Computed values

1. ScY$_2$Zn [P4mm, #99]: DFT-r2SCAN in-plane ρ$_0$ × λ (⊥ c) 21.68 10⁻¹⁶ Ω m², ρλ figure of merit for c-axis transport 38.06 10⁻¹⁶ Ω m²
2. BaIrRhP2 [I-4m2]: DFT-PBEsol in-plane ρ$_0$ × λ (⊥ c) 14.39 10⁻¹⁶ Ω m², ν$_{VRH}$ 0.273, longitudinal acoustic velocity (polycrystalline average) 4.602 km s⁻¹, transverse acoustic velocity v$_T$ in polycrystalline form 2.572 km s⁻¹, Debye temperature (elastic) 318.0 K
3. Ga$_2$NiY [R$\bar{3}$m, #166], at the lattice parameters of YNiSi$_2$: DFT-PBEsol in-plane ρ$_0$ × λ (⊥ c) 10.36 10⁻¹⁶ Ω m², ρλ figure of merit for c-axis transport 29.29 10⁻¹⁶ Ω m²
4. Au$_3$Cu [P4/mmm, #123]: DFT-PBEsol in-plane ρ$_0$ × λ (⊥ c) 8.102 10⁻¹⁶ Ω m², ρλ figure of merit for c-axis transport 8.895 10⁻¹⁶ Ω m²
5. La2CdCu [P4/mmm], on the lattice of La2AgCu: GAM in-plane ρ$_0$ × λ (⊥ c) 13.10 10⁻¹⁶ Ω m², ρλ figure of merit for c-axis transport 14.82 10⁻¹⁶ Ω m²
6. AlCu$_2$Pt [P4/mmm, #123]: DFT-r2SCAN in-plane ρ$_0$ × λ (⊥ c) 8.194 10⁻¹⁶ Ω m², ρλ figure of merit for c-axis transport 9.549 10⁻¹⁶ Ω m²
7. NiRhRu [I4mm, #107]: r²SCAN+rVV10 in-plane ρ$_0$ × λ (⊥ c) 4.566 10⁻¹⁶ Ω m², ρλ figure of merit for c-axis transport 6.346 10⁻¹⁶ Ω m²
8. trigonal BaSi2 [P-3m1], +1.5% biaxial strain in the (0001) plane, other dimensions held: DFT-PBEsol in-plane ρ$_0$ × λ (⊥ c) 18.37 10⁻¹⁶ Ω m², ρλ figure of merit for c-axis transport 26.47 10⁻¹⁶ Ω m², strain energy E$_s$ 5.239 meV per atom, mean biaxial stress (tension positive) 2.105 GPa
9. Ru5Pt [P-6m2]: DFT-PBEsol in-plane ρ$_0$ × λ (⊥ c) 4.824 10⁻¹⁶ Ω m², ρλ figure of merit for c-axis transport 7.881 10⁻¹⁶ Ω m², ν$_{VRH}$ 0.281, longitudinal acoustic velocity (polycrystalline average) 6.274 km s⁻¹, transverse acoustic velocity v$_T$ in polycrystalline form 3.462 km s⁻¹, Debye temperature (elastic) 480.9 K
10. CaLuZn [I4mm, #107], at the lattice parameters of CaLaZn: DFT-r2SCAN in-plane ρ$_0$ × λ (⊥ c) 19.71 10⁻¹⁶ Ω m², ρλ figure of merit for c-axis transport 16.14 10⁻¹⁶ Ω m²
11. SnTi$_2$V [P4/mmm, #123]: DFT-r2SCAN in-plane ρ$_0$ × λ (⊥ c) 14.05 10⁻¹⁶ Ω m², ρλ figure of merit for c-axis transport 11.14 10⁻¹⁶ Ω m²
12. Cu$_5$Ru [R32, #155]: DFT-PBEsol in-plane ρ$_0$ × λ (⊥ c) 11.89 10⁻¹⁶ Ω m², ρλ figure of merit for c-axis transport 18.11 10⁻¹⁶ Ω m², ν$_{VRH}$ 0.361, longitudinal acoustic velocity (polycrystalline average) 5.221 km s⁻¹, transverse acoustic velocity v$_T$ in polycrystalline form 2.436 km s⁻¹, Debye temperature (elastic) 358.6 K
13. InRh$_3$ [I4/mmm, #139], at the lattice parameters of Pd$_3$In: DFT-PBEsol in-plane ρ$_0$ × λ (⊥ c) 17.81 10⁻¹⁶ Ω m², ρλ figure of merit for c-axis transport 25.46 10⁻¹⁶ Ω m²
14. AlW [P6$_3$/mmc, #194], at the lattice parameters of TaAl: DFT-r2SCAN in-plane ρ$_0$ × λ (⊥ c) 9.779 10⁻¹⁶ Ω m², ρλ figure of merit for c-axis transport 6.877 10⁻¹⁶ Ω m²
15. AuMoV$_2$ [P4/mmm, #123], at the lattice parameters of Ti$_2$MoAu: DFT-r2SCAN in-plane ρ$_0$ × λ (⊥ c) 8.977 10⁻¹⁶ Ω m², ρλ figure of merit for c-axis transport 8.889 10⁻¹⁶ Ω m²
16. AgBaGeZn$_2$ [I4mm, #107]: DFT-PBEsol in-plane ρ$_0$ × λ (⊥ c) 14.29 10⁻¹⁶ Ω m², ρλ figure of merit for c-axis transport 16.76 10⁻¹⁶ Ω m², ν$_{VRH}$ 0.294, longitudinal acoustic velocity (polycrystalline average) 3.804 km s⁻¹, transverse acoustic velocity v$_T$ in polycrystalline form 2.056 km s⁻¹, Debye temperature (elastic) 245.6 K
17. BaLaPd$_2$Sb$_2$ [P$\bar{3}$m1, #164]: DFT-PBEsol in-plane ρ$_0$ × λ (⊥ c) 20.40 10⁻¹⁶ Ω m², ρλ figure of merit for c-axis transport 883.7 10⁻¹⁶ Ω m², ν$_{VRH}$ 0.339, longitudinal acoustic velocity (polycrystalline average) 3.711 km s⁻¹, transverse acoustic velocity v$_T$ in polycrystalline form 1.831 km s⁻¹, Debye temperature (elastic) 204.3 K
18. HfPdZr$_2$ [P4/mmm, #123]: DFT-PBEsol in-plane ρ$_0$ × λ (⊥ c) 11.26 10⁻¹⁶ Ω m², ν$_{VRH}$ 0.327, longitudinal acoustic velocity (polycrystalline average) 4.431 km s⁻¹, transverse acoustic velocity v$_T$ in polycrystalline form 2.248 km s⁻¹, Debye temperature (elastic) 277.3 K
19. MgLa2Al [P4/mmm]: r²SCAN+rVV10 in-plane ρ$_0$ × λ (⊥ c) 25.36 10⁻¹⁶ Ω m², ρλ figure of merit for c-axis transport 15.74 10⁻¹⁶ Ω m²
20. MoRu$_3$ [I4/mmm, #139]: DFT-PBEsol in-plane ρ$_0$ × λ (⊥ c) 5.976 10⁻¹⁶ Ω m², ρλ figure of merit for c-axis transport 5.603 10⁻¹⁶ Ω m²
21. GaPdPt$_2$ [P4/mmm, #123]: DFT-r2SCAN in-plane ρ$_0$ × λ (⊥ c) 7.608 10⁻¹⁶ Ω m², ρλ figure of merit for c-axis transport 10.85 10⁻¹⁶ Ω m²
22. ScSe (scandium monoselenide) [P$\bar{6}$m2, #187]: DFT-r2SCAN in-plane ρ$_0$ × λ (⊥ c) 9.537 10⁻¹⁶ Ω m², ρλ figure of merit for c-axis transport 13.32 10⁻¹⁶ Ω m², total energy with respect to the P63/mmc structure 123.8 meV per atom
23. Ir2RhCu [I-4m2], on the lattice of Ir2RhPt: DFT-r2SCAN in-plane ρ$_0$ × λ (⊥ c) 5.736 10⁻¹⁶ Ω m², ρλ figure of merit for c-axis transport 13.71 10⁻¹⁶ Ω m²
24. HfMo$_2$Zr [P4/mmm, #123], at the lattice parameters of HfTaMo$_2$: DFT-PBEsol in-plane ρ$_0$ × λ (⊥ c) 4.189 10⁻¹⁶ Ω m², ρλ figure of merit for c-axis transport 4.012 10⁻¹⁶ Ω m²